DFT results

1. Ta4GaGe [P4/mcc]: r2SCAN mean interband ε″ (800–2500 nm) 28
2. KLaZrO4 [P-421m]: r2SCAN La quadrupolar coupling constant C_Q (absolute value) 57.3 MHz, La NQR frequency ν_NQR (highest line) 11.8 MHz, electric field gradient (EFG) V_zz at zirconium nuclei 3.92 ×10²¹ V/m², quadrupole asymmetry parameter for zirconium 0.31, Zr quadrupolar coupling constant C_Q (absolute value) 16.7 MHz, Zr NQR frequency ν_NQR (highest line) 4.92 MHz
3. Rb2NaLuI6 [Fm-3m]: r2SCAN+rVV10 number of 4p electrons per rubidium atom in filled states 6.0, DOS-weighted average of E − E_VBM over occupied Rb 4p states -10.46 eV, number of 5d electrons per lutetium atom in filled states 2.0, number of 4f electrons per lutetium atom in filled states 14, DOS-weighted average of E − E_VBM over occupied Lu 4f states -4.28 eV, number of 5p electrons per iodine atom in filled states 5.5
4. AgMgInF6 [P4_2nm]: r2SCAN+SOC energy separation of the spin-split valence bands 0.00 meV, valence-band spin-splitting strength α_v 0.06 eV Å, conduction-band spin splitting 0.00 meV
5. AcAgOS [P4/nmm]: r2SCAN energy offset between the first and second valence bands 0.00 eV
6. YMgAgIn [F-43m]: r2SCAN formation enthalpy -0.4 eV per atom
7. CaPdIn4 [Cmcm]: r2SCAN number of 4d electrons per palladium atom in filled states 9.3, occupied Pd 4d band centre relative to E_F -3.40 eV, number of 5s electrons per indium atom in filled states 1.2, occupied In 5s band centre relative to E_F -5.46 eV, number of 5p electrons per indium atom in filled states 2.2, occupied In 5p band centre relative to E_F -2.96 eV
8. Zr4CoNiBi2 [Pm]: r2SCAN formation enthalpy -0.4 eV per atom